Calculated properties

gaseous InC4H12Sb in the saturated vapor over solid In3(C2H6Sb)3(Me)6 (C2H6Sb has SMILES [CH3][Sb-][CH3]), P21/c phase, molecular solid, 4 formula units in each primitive cell by PBE0-D4//rev-vdW-DF2 (remark: the same calculation in rev-vdW-DF2 missed its lab check on differences between like compounds; melting and decomposition are ignored; this method overstates metal-organics' vapor pressures, on average over tenfold; a very soft mode may overstate the entropy and pressure) => mole fraction at T(P_vap = 1 Torr) 8.1e-06
gaseous Cu2(C10H21N2)2 in the saturated vapor over solid Cu2(C10H21N2)2 (C10H21N2 has SMILES CCC(C)N=C(C)[N-]C(C)CC), molecular crystal in C2/c with Z = 2 in the primitive cell, ordered approximant of a disordered structure by PBE0-D4//rev-vdW-DF2 (remark: the same calculation in rev-vdW-DF2 missed its lab check on differences between like compounds; melting and decomposition are ignored; this method overstates metal-organics' vapor pressures, on average over tenfold; the crystal's structure is less sure, from a coarse mesh; a very soft mode may overstate the entropy and pressure) => mole fraction at T(P_vap = 1 Torr) 1
gaseous Al2(C2H6NO)2(Et)4 in the saturated vapor over solid Al2(C2H6NO)2(Et)4 (C2H6NO has SMILES NCC[O-]), P21/c phase, molecular solid, 2 formula units in each primitive cell by r2SCAN-D4//rev-vdW-DF2 (remark: the same calculation in rev-vdW-DF2 missed its lab check on differences between like compounds; melting and decomposition are ignored; this method overstates metal-organics' vapor pressures, on average over tenfold) => mole fraction at T(P_vap = 1 Torr) 0.99
gaseous RhC22H38N4 in the saturated vapor over solid Rh2(C11H19N2)4 (C11H19N2 has SMILES CC(C)(C)c1cc(C(C)(C)C)[n-]n1), C2/c phase, molecular solid, 2 formula units in each primitive cell by r2SCAN+rVV10//rev-vdW-DF2 (remark: the same calculation in rev-vdW-DF2 missed its lab check on differences between like compounds; melting and decomposition are ignored) => mole fraction at T(P_vap = 1 Torr) 4.4e-10
gaseous GaC3H7S2 in the saturated vapor over solid Ga2(C2H4S2)2(Me)2 (C2H4S2 has SMILES [S-]CC[S-]), 1 formula unit per primitive cell of the P-1 molecular crystal by r2SCAN+rVV10//rev-vdW-DF2 (remark: the same calculation in rev-vdW-DF2 missed its lab check on differences between like compounds; melting and decomposition are ignored; a free molecule has an imaginary mode) => mole fraction at T(P_vap = 1 Torr) 0.10
gaseous AlI3 in the saturated vapor over solid Al2I6, molecular crystal, space group P21/c, 2 formula units per primitive cell by r2SCAN-D4//rev-vdW-DF2 (remark: the same calculation in rev-vdW-DF2 missed its lab check on differences between like compounds; melting and decomposition are ignored; a very soft mode may overstate the entropy and pressure) => mole fraction at T(P_vap = 1 Torr) 0.0017
gaseous Al3(OMe)3Cl6 in the saturated vapor over solid Al3(OMe)3Cl6, molecular crystal, space group P21/c, 4 formula units per primitive cell by PBE0-D4//rev-vdW-DF2 (remark: the same calculation in rev-vdW-DF2 missed its lab check on differences between like compounds; melting and decomposition are ignored; this method overstates metal-organics' vapor pressures, on average over tenfold) => mole fraction at T(P_vap = 1 Torr) 1
gaseous Zr2Cl8 in the saturated vapor over solid ZrCl4, one-dimensional polymer, space group P2/c, primitive-cell Z = 2 by r2SCAN+rVV10//rev-vdW-DF2 (remark: the same calculation in rev-vdW-DF2 missed its lab check on differences between like compounds; melting and decomposition are ignored) => mole fraction at T(P_vap = 1 Torr) 5.9e-05
gaseous Zr2(NMe2)8 in the saturated vapor over solid Zr2(NMe2)8, molecular crystal, space group C2/c, 2 formula units per primitive cell, hypothetical packing copied from the Hf analogue by rev-vdW-DF2 (remark: this method missed its lab check on differences between like compounds; melting and decomposition are ignored; this method overstates metal-organics' vapor pressures, on average over tenfold; a very soft mode may overstate the entropy and pressure; this functional's sublimation energies depend on the pseudopotentials) => mole fraction at T(P_vap = 1 Torr) 1.5e-10
gaseous Zr2F8 in the saturated vapor over solid ZrF4, framework structure, space group P42/m, 8 formula units per primitive cell by rev-vdW-DF2 (remark: this method missed its lab check on differences between like compounds; melting and decomposition are ignored; this functional's sublimation energies depend on the pseudopotentials) => mole fraction at T(P_vap = 1 Torr) 0.00031
gaseous GaC8H18NO in the saturated vapor over solid Ga2(C6H12NO)2(Me)4 (C6H12NO has SMILES CC([O-])=NC(C)(C)C), molecular crystal, space group P-1, hypothetical packing copied from the Al analogue by r2SCAN+rVV10//rev-vdW-DF2 (remark: the same calculation in rev-vdW-DF2 missed its lab check on differences between like compounds; melting and decomposition are ignored; a free molecule has an imaginary mode) => mole fraction at T(P_vap = 1 Torr) 1
gaseous Cu4(C3F5O2)4 in the saturated vapor over solid Cu4(C3F5O2)4 (C3F5O2 has SMILES O=C([O-])C(F)(F)C(F)(F)F), molecular crystal in P-1 with Z = 2 in the primitive cell, ordered approximant of a disordered structure by rev-vdW-DF2 (remark: this method missed its lab check on differences between like compounds; melting and decomposition are ignored; this method overstates metal-organics' vapor pressures, on average over tenfold; the crystal's bond lengths may be wrong, to judge by measurements; a very soft mode may overstate the entropy and pressure; this functional's sublimation energies depend on the pseudopotentials) => mole fraction at T(P_vap = 1 Torr) 1